Calculated properties

* Ca2ZrO4 [I4/mmm]: SevenNet-l3i5 (machine-learned potential) E_form -3.02 eV per atom
* Ba₂PbS₃ (barium lead sulfide) [P3̄m1]: MN15-L (remark: doubtful) average electron effective mass 0.41 m_e
* BiNbO₄ (bismuth orthoniobate) [Cmc2₁], +0.75% biaxial strain in the (001) plane: r2SCAN average electron effective mass 0.95 m_e
* Ag₂BiGaSe₄ (silver bismuth gallium selenide) [C2/m], on the lattice of Ag2BiInSe4: PBEsol density of electronic states g(E) within roughly 0.2 eV on either side of the Fermi level 0.242 states/eV per atom
* intermetallic Ir₂Ta [Pnma]: PBEsol density of electronic states g(E) within roughly 0.4 eV on either side of the Fermi level 0.555 states/eV per atom, Voigt–Reuss–Hill shear modulus 161.6 GPa, Young's modulus (Voigt–Reuss–Hill average) 416.0 GPa, Poisson's ratio ν_H in the Hill approximation 0.287, polycrystalline longitudinal sound velocity 5.106 km s⁻¹, aggregate shear-wave velocity V_S 2.792 km s⁻¹
* Mn₃Ge (manganese germanide) [Pm3̄n], on the lattice of Mo3Ge: LDA (VWN) magnetization M 1.91 μ_B/atom [measured: unstrained Mn3Ge (D0_22, I4/mmm): saturation moment per atom = 0.23 μB (298 K, composition Mn3.4Ge)]
* Li₃SbS₃ (lithium thioantimonate(III)) [R3̄]: LDA theoretical direct gap E_g,dir 2.205 eV
* intermetallic Ni₂AuIn₄ [R3̄m]: r2SCAN E_form -0.17 eV per atom
* La₂Hf₂O₇ (LHO) [C2/m]: r2SCAN average electron effective mass 0.52 m_e
* SO₂ (sulfurous anhydride) [Fm3̄m]: r2SCAN+D3(BJ) mass density 3.704 g/cc, average nearest-neighbor distance 2.105 Å, unit-cell parameter a 4.861 Å, d_min(S–any atom) 2.105 Å [measured: SO2 (phase not stated): density = 1.9 g/cm³]
* C₅H₈NO₃PSe [P2₁/c]: PBEsol+D3 (remark: doubtful) directional harmonic mean hole mass ⟨1/m_h*⟩⁻¹ 5.545 m_e
* intermetallic LiNbPtZn [F4̄3m]: HSE06 theoretical E_gap 0.91 eV